Simulation summary

orthorhombic strontium scandium copper sulfide (SrScCuS3) (Cmcm) | DFT (PBE) | average volume per atom 20.3 Å³ per atom